- amorphous ternary oxide containing indium and gallium in a mole ratio of 1 to 5, 60 Ga atoms, quenched sample no. 5, free of defects: r2SCAN (remark: not checked against measurements; a learned potential made the glass) standard deviation of per-atom Ga 1s binding-energy shifts in the initial-state approximation 0.22 eV, lowest initial-state Ga 1s BE shift relative to the site average -0.42 eV, highest initial-state Ga 1s core-level shift (CLS) with respect to the atoms' mean binding energy 0.71 eV
- Pd-Al compound Pd<sub>2</sub>Al<sub>3</sub> (P-3m1), free-standing [2-1-10] nanowire (d = 1.2 nm), 30-atom Al<sub>18</sub>Pd<sub>12</sub> repeat unit, axial transport at 300 K: PBEsol on rescaled r²SCAN geometries (remark: not checked against measurements) conductance in the ballistic limit (Fermi energy shifted by -0.2 eV) 7.70 G₀, conductance in the ballistic limit (Fermi energy shifted by -0.1 eV) 6.72 G₀, conductance in the ballistic limit (Fermi energy shifted by +0.1 eV) 7.72 G₀, conductance in the ballistic limit (Fermi energy shifted by +0.2 eV) 7.61 G₀
- hydroxylated α-Al2O3(0001), with 15.3 bridging OH per nm², band of the Al-O stretch of OH bonded to two Al (2 modes per cell) at the reacting site after the step O-H* + Si(nPr)Cl3 → O-Si(nPr)Cl2* + HCl, 1.4 nm² cell: r²SCAN+rVV10 (remark: such values missed their lab check in r2SCAN+rVV10; the product may have lower forms; less sure, as it couples to atoms that were held) mean harmonic wavenumber weighted by IR intensity 688 cm-1
- gaseous Cu(hfac)2, name: bis(hexafluoroacetylacetonato)copper: ωB97X-D3(BJ) Hirshfeld charge on Cu 0.69 e, Hirshfeld charge on each hexafluoroacetylacetonato ligand -0.35 e, Cu Hirshfeld spin population 0.71, Hirshfeld spin population on each hexafluoroacetylacetonato ligand 0.14
- monoclinic ZrO<sub>2</sub>, Nb<sub>Zr</sub>–Y<sub>Zr</sub> center, lowest formation energy configuration for each q: HSE06 (remark: not checked against measurements) relaxation volume in charge state -1 with the Fermi level at the valence band maximum 4.0 Å³, ΔV<sub>rel</sub> (q = -1, E<sub>F</sub> = E<sub>C</sub>) 4.5 Å³
- gaseous Ni(CO)3(py), name: tricarbonyl(pyridine)nickel: binary-encounter-Bethe (BEB) theory on G0W0 levels//ωB97X-D3(BJ) (remark: not checked against measurements) total electron-impact ionization cross section Q<sub>ion</sub>(50 eV) 23.7 Å², total electron-impact ionization cross section Q<sub>ion</sub>(70 eV) 26.1 Å², total electron-impact ionization cross section Q<sub>ion</sub>(100 eV) 26.5 Å², total electron-impact ionization cross section Q<sub>ion</sub>(200 eV) 22.7 Å², total electron-impact ionization cross section Q<sub>ion</sub>(500 eV) 14.4 Å², total electron-impact ionization cross section Q<sub>ion</sub>(1000 eV) 9.02 Å²
- amorphous ternary oxide containing gallium and zinc in a mole ratio of 5 to 1, O atom (bonded to 3 Ga; 3.37 Å from the defect) at an O vacancy (charge +2; the missing O was bonded to 3 Ga; nearest metals Ga at 1.8 Å, Ga at 2.0 Å, Ga at 2.4 Å, Ga at 3.2 Å and Ga at 3.2 Å): LAK on r²SCAN geometries (remark: such values missed their lab check; a learned potential made the glass) C_Q(¹⁷O) 5.95 MHz
- Ti_In defect near the interface between amorphous HfO<sub>2</sub> and the amorphous In<sub>3</sub>GaZn<sub>2</sub>O<sub>8</sub> beneath it, a-In<sub>3</sub>GaZn<sub>2</sub>O<sub>8</sub> side, 0.9 Å from interface 2, site with 6 O nearest neighbors: HSE06 (remark: one site in one model; one charge is only metastable; the glass itself may hold the carrier; includes rebonding) energy of the vertical 0 → +1 charge transition level measured from the valence band edge of amorphous In<sub>3</sub>GaZn<sub>2</sub>O<sub>8</sub> 1.82 eV, lattice relaxation energy following the vertical 0 → +1 transition 1.34 eV, 1D configuration coordinate offset ΔQ, charge states +1/0 9.3 amu^½ Å
- fluorinated monoclinic HfO<sub>2</sub>(-111) surface with 18.3 F atoms per nm², recoil ejection of HfF from the surface, HfF launched outward along the surface normal with 13.84 eV, all its atoms at one velocity, 3 Hf-O and 4 Hf-F surface bonds, Hf 1.78 Å below the highest atom, 1.31 nm² cell at 0 K, single run, the outgoing fragment being the kicked atoms with any ligands still hanging on, minus any that broke away: r²SCAN molecular dynamics force pulling the departing fragment back at t = 139.85 fs -0.36 eV/Å, force pulling the departing fragment back at t = 166.85 fs 1.23 eV/Å, force pulling the departing fragment back at t = 196.85 fs 0.20 eV/Å, force pulling the departing fragment back at t = 229.85 fs -0.77 eV/Å
- Pca2₁ HfO<sub>2</sub> with 6.25% Y on cation sites, compensated by vacancies on 1.56% of O sites, Hf<sub>30</sub>Y<sub>2</sub>O<sub>63</sub> SQS supercell, one configuration, matched to the polar phase's (001) plane at +2% biaxial strain, own lowest-energy orientation: r²SCAN+rVV10 (remark: not checked against measurements) calculated band-gap energy (counting any defect levels) 3.88 eV
- VN (vanadium nitride) (P-6m2), vacancy-mediated migration of Cd, at a N lattice site with a paired N vacancy, rich limits bounded by the pure elements or by spontaneously forming vacancies, no competing compounds included: r2SCAN (remark: this method missed its lab check; a structure wasn't relaxed in its final electronic state; an upper bound; diffusion in real samples may be far faster) Q with thermal equilibrium vacancies (V-rich limit) 3.76 eV, Q with thermal equilibrium vacancies (N-rich limit) 6.47 eV
- breakdown of RhH(CO) already adsorbed on rhodium (111) into RhH* and CO*: harmonic transition-state theory on optB88-vdW//rev-vdW-DF2 (remark: the same calculation in rev-vdW-DF2 missed its lab check on barriers; a ligand is bound by another atom than usual) log10 of the forward rate constant in s⁻¹ at 200 °C 10.6, log10 of the forward rate constant in s⁻¹ at 300 °C 11.1, log10 of the forward rate constant in s⁻¹ at 400 °C 11.4
- Si(SiH<sub>3</sub>)<sub>2</sub>F-H + H<sub>2</sub>O<sub>2</sub> + HCl reaction in water oxidizing the Si-H bond (silicon cluster model), +3 explicit H2O, [preassociated etchant] = 1 M, stepwise oxidation: r²SCAN-D4/SMD//B3LYP-D4 (remark: this method missed its lab check) Gibbs free energy of activation ΔG‡ at 25 °C for the greatest climb from the reactants or any previously reached minimum 75.6 kJ/mol, log10 k (Eyring, per bond, k in s⁻¹, 25 °C, 1 M preassociated etchant) -0.5
- TaC (tantalum carbide) (Fm-3m), freestanding 1.11 nm thick membrane with (110) surface orientation, made, 7-layer slab: r2SCAN density of states at the Fermi level 0.356 states/(eV atom)
- hydrogen–oxygen-vacancy complex in the vicinity of the Si(001)–HfSiO<sub>4</sub> interface, a-HfSiO<sub>4</sub> region, 0.4 Å from interface 1 (top face of Si(001) facing HfSiO<sub>4</sub>): HISS (remark: one site in one model; not checked against measurements) passivation energy E<sub>pass</sub> vs. molecular H<sub>2</sub> (E<sub>F</sub> = E<sub>v</sub> + E<sub>g</sub>/2 of Si, exothermic if negative) -0.46 eV
- α-cristobalite SiO2(101) with 4.9 single silanols per nm², etch step (*NH)SiF(CH3)2 + HCl(g) → *NH2 + SiClF(CH3)2(g) (HCl breaking the last Si-N back bond), 1.63 nm² cell: HSE06-D3(BJ)//r²SCAN+rVV10 with a ωB97M-V cluster correction (remark: not checked against measurements) energy of reaction for infinitely separated reactants and products 0.02 eV, final-state energy relative to the separated reactants (products still adsorbed) -0.49 eV, energy required to desorb the volatile reaction product 0.50 eV
- Ni-Al compound NiAl (Pm-3m), Os<sub>Ni</sub> defect, chemical potentials bounded by the elemental phases or spontaneous vacancy formation, competing compounds not considered: RPBE on r²SCAN geometries (remark: not checked against measurements) heat of solution of bulk osmium at the Ni-rich limit 0.56 eV, heat of solution of bulk osmium at the Al-rich limit -0.48 eV
- hydroxylated bixbyite In2O3(111), with 3.4 bridging OH per nm², band of the Hf-O stretch of O bonded to Hf and three In (mixed with the symmetric In-O stretch of O bonded to Hf and three In; one mode per cell) at the reacting site after the step O-H* + HfCl4 → O-HfCl3* + HCl, 1.8 nm² cell: rev-vdW-DF2 (remark: the product may have lower forms) mean bond distance of the stretching bonds 1.954 Å
- reaction chd* → cyclo[CH2CHCHCHCHCH]* + H* on Ru(0001) precovered with 1.3 dmpd per nm², 1.59 nm² cell, chd: 1,3-cyclohexadiene, dmpd: 2,4-dimethylpentadienyl: RPBE//rev-vdW-DF2 (remark: any barrier to entering the layer is left out) transition-state energy referenced to the vapor-phase reactant 0.00 eV
- wurtzite AlN (P6<sub>3</sub>mc), Ge<sub>Al</sub>–Ge<sub>Al</sub> center, charge +1, spin 1/2, about Cs symmetry, nucleus: Ge with 4 N at 1.82 to 1.89 Å, part of the defect, 3.22 Å from the atom with the most spin: r²SCAN on HSE06 geometries (remark: this charge is never the stable one; rough, as it's sensitive to the k-mesh; the isotropic part lacks core polarization) isotropic ⁷³Ge hyperfine constant -5.69 MHz, uniaxial part (A∥ − A<sub>iso</sub>)/2 of the Ge-73 hyperfine tensor -1.35 MHz
- SiC (P6<sub>3</sub>mc), Mg substituting for Si at the Si core of an intrinsic (vacancy-type) Frank partial, 4H polytype, b = 1/4[0001], line direction ⟨11-20⟩, fault plane (0001), lowest-energy core found, one defect every 12.3 Å along the line: r2SCAN (remark: this method missed its lab check in Si; the clean core has a lower form, which was corrected for; the core shifts or is rebuilt, so it depends on the defects' spacing) E<sub>b</sub> to the dislocation (E<sub>b</sub> > 0 attractive), E<sub>F</sub> − E<sub>VBM</sub> = 0.57 eV 3.81 eV, E<sub>b</sub> to the dislocation (E<sub>b</sub> > 0 attractive), E<sub>F</sub> − E<sub>VBM</sub> = 1.74 eV 2.15 eV
- clean (100) facet of TiN, ordered monolayer of the sulfonic acid C18H38O3S (R-SO3H → RSO3* + ½ H2, R = octadecyl), 3.74 molecules per square nanometre, with 1 in the computational cell: r²SCAN+rVV10 on rev-vdW-DF2 geometries (remark: not checked against measurements) per-molecule reaction energy ΔE<sub>r</sub> (from the uncoated surface and gaseous reactant, ΔE<sub>r</sub> < 0 favorable) -4.38 eV, bare-surface work function Φ<sub>0</sub> 2.80 eV
- one Nb atom on free-standing monolayer GaSe with one Se vacancy in the upper face: RPBE on r²SCAN+rVV10 geometries (remark: not checked against measurements; assumes that the spin changes freely; leaving the opening costs more) barrier to cross the sheet from its most stable binding site 3.52 eV
- H_i in a-In-Ga-Zn-O (In:Ga:Zn = 2:2:1), structure 7, 168 atoms per cell, E<sub>F</sub> = E<sub>C</sub>, μ = ½E(H<sub>2</sub>): DD-PBE0 (remark: a learned potential made the glass; the activation energy is too high, to judge by measurements) formation energy of the most stable site plus percolation barrier for migration, charge +1 0.53 eV
- HF-promoted aqueous hydrolysis of the Si-Si bond of Si(SiH<sub>3</sub>)(OH)<sub>2</sub>-SiH<sub>3</sub> (Si cluster model), microsolvated by 3 additional H2O, c(etchant) = 1 mol/L, direct path without an adduct: LC-ωPBE-D3(BJ)/SMD//B3LYP-D4 (remark: this method missed its lab check) complexation free energy at 25 °C (reactant complex minus separated reactants) 19.5 kJ/mol
- an O dangling bond (backed by two Hf) near the interface of amorphous HfO2 on monolayer MoS2, 1.2 Å into the amorphous HfO2 from interface 1: HSE06+D3(BJ) (remark: one site in one model; this method missed its lab check) 1D configuration coordinate offset ΔQ, charge states 0/-1 4.2 amu^½ Å
- perovskite-type GdScO<sub>3</sub>, film orientation: (111), biaxial strain: 0%, SG: P21/c: r²SCAN+rVV10 (remark: not checked against measurements; functionals give different space groups) Sc-site ECoN 6, largest deviation of Sc from its ideal lattice site 0.00 Å, largest deviation of O from its ideal lattice site 0.75 Å
- amorphous ternary oxide containing indium and zinc in a mole ratio of 1 to 5, O atom (bonded to 1 In and 3 Zn at 1.96 to 2.35 Å), quenched sample no. 6, free of defects: r2SCAN (remark: such values missed their lab check; a learned potential made the glass) C_Q(¹⁷O) -1.59 MHz, asymmetry parameter η of the electric field gradient tensor 0.67
- gas-phase abstraction Pt(acac)2 + CH<sub>3</sub> → Pt(CH<sub>3</sub>C(O)CHC(CH<sub>2</sub>)O)(acac) + CH<sub>4</sub>, acac: acetylacetonate: transition-state theory with Eckart tunneling on r²SCAN-D4//ωB97X-D3(BJ) (remark: not checked against measurements) log₁₀[k<sub>∞</sub>(100 °C)/(cm³ molec⁻¹ s⁻¹)] -15.0, log₁₀[k<sub>∞</sub>(200 °C)/(cm³ molec⁻¹ s⁻¹)] -14.6, log₁₀[k<sub>∞</sub>(300 °C)/(cm³ molec⁻¹ s⁻¹)] -14.2, log₁₀[k<sub>∞</sub>(400 °C)/(cm³ molec⁻¹ s⁻¹)] -14.0
- a-In–Ga–Zn–O with cation ratio In:Ga:Zn = 4:1:1, O atom (bonded to 3 In and 1 Zn; 3.71 Å from the defect) at an O vacancy holding two H (charge +2; as one H on metal and a hydroxyl; the missing O was bonded to 3 In and 1 Zn; nearest metals In at 2.1 Å, In at 2.3 Å, Zn at 2.3 Å, In at 2.6 Å and Ga at 3.3 Å): r2SCAN (remark: such values missed their lab check; a learned potential made the glass; the sign means little, as η is near 1) C_Q(¹⁷O) 2.31 MHz, asymmetry parameter η of the electric field gradient tensor 0.96
- the reaction AlH2(CH3)* → AlH(CH3)* + H* on Al-terminated Ni2Al3(10-11): RPBE//rev-vdW-DF2 (remark: this method puts whole depositions too far uphill) reaction energy relative to isolated adsorbed species, without coadsorbate interactions -0.10 eV
- post-reactive complex in the gas-phase reaction of HfH<sub>2</sub>I<sub>2</sub> with H<sub>2</sub> to give HfH<sub>3</sub>I and HI, spin singlet: ωB97X-D3(BJ) r_H–I (bond formed during the reaction) 1.62 Å, Mayer bond order for the hydrogen–iodine bond established in the course of the reaction 0.95